According to r2SCANh, LiBaAgTe2 (I-4m2) has a ΔHf of -1.27 eV per atom.
According to r2SCAN, Zn3Be4O7 (P21, no. 4) has a ΔHf of -2.37 eV per atom.
According to r2SCAN+rVV10, K3Sc3Te2Se4 (P-3m1) has a ΔHf of -1.74 eV per atom.
According to r2SCAN, TiNbO3(PO4) (P21, no. 4) has a ΔHf of -2.83 eV per atom.
According to r2SCAN, NdAlO3 (Cmcm, no. 63) has a ΔHf of -3.51 eV per atom. As measured, NdAlO3 (perovskite, R-3c) has a formation enthalpy of -1794.1 kJ/mol (298 K).
At the r2SCAN+rVV10 level, Ba2ScInTeSe4 (Cmc21, no. 36) shows a ΔHf of -1.76 eV per atom.